Simulation summary

DFT (r2SCAN) gives CuZr6Se2 (P-62m, no. 189) an interband ε2 (0.5 eV) of 56, an interband ε2 (0.75 eV) of 46, an interband ε2 (1 eV) of 42, an interband ε2 (1.25 eV) of 39, an interband ε2 (1.5 eV) of 31 and an interband ε2 (2 eV) of 23.

DFT (r2SCAN) gives MgPd2Zn (P4/mmm) an interband ε2 (0.5 eV) of 70, an interband ε2 (0.75 eV) of 29, an interband ε2 (1 eV) of 22, an interband ε2 (1.25 eV) of 17, an interband ε2 (1.5 eV) of 13 and an interband ε2 (2 eV) of 10.

DFT (r2SCAN) gives Y8GeSi3Se4 (R-3m, no. 166) an interband ε2 (3 eV) of 8.0 and an interband ε2 (5 eV) of 7.0.

DFT (r2SCAN) predicts that Au6Ag2Sb (Cmmm, no. 65) has an interband ε2 (3 eV) of 7.1 and an interband ε2 (5 eV) of 5.1.

DFT (r2SCAN) predicts that IrBa2O4 (I4/mmm, no. 139) has an interband ε2 (3 eV) of 2.2 and an interband ε2 (5 eV) of 1.7.

DFT (r2SCAN) gives YNi4As2 (R-3m) an interband ε2 (0.5 eV) of 65, an interband ε2 (0.75 eV) of 50, an interband ε2 (1 eV) of 29, an interband ε2 (1.25 eV) of 22, an interband ε2 (1.5 eV) of 17 and an interband ε2 (2 eV) of 14.

DFT (r2SCAN) predicts that ZrMg2Sc3 (P4/mmm, no. 123) has an interband ε2 (3 eV) of 10 and an interband ε2 (5 eV) of 5.3.

DFT (r2SCAN) predicts that AlPtPr (Pnma, no. 62) has an interband ε2 (3 eV) of 9.1 and an interband ε2 (5 eV) of 8.8.

DFT (r2SCAN) predicts that In3Ni2Y (Cmcm, no. 63) has an interband ε2 (3 eV) of 15 and an interband ε2 (5 eV) of 8.0.

DFT (r2SCAN) predicts that CoLaSiN (P4/nmm, no. 129) has an interband ε2 (0.5 eV) of 7.3, an interband ε2 (0.75 eV) of 13, an interband ε2 (1 eV) of 9.5, an interband ε2 (1.25 eV) of 5.9, an interband ε2 (1.5 eV) of 8.0 and an interband ε2 (2 eV) of 8.5.

DFT (r2SCAN) gives CrW2Ti (F-43m, no. 216) an interband ε2 (0.5 eV) of 65, an interband ε2 (0.75 eV) of 45, an interband ε2 (1 eV) of 42, an interband ε2 (1.25 eV) of 32, an interband ε2 (1.5 eV) of 27 and an interband ε2 (2 eV) of 26.

DFT (r2SCAN) predicts that ScZnSi (Pnma) has an interband ε2 (0.5 eV) of 61, an interband ε2 (0.75 eV) of 31, an interband ε2 (1 eV) of 22, an interband ε2 (1.25 eV) of 21, an interband ε2 (1.5 eV) of 25 and an interband ε2 (2 eV) of 18.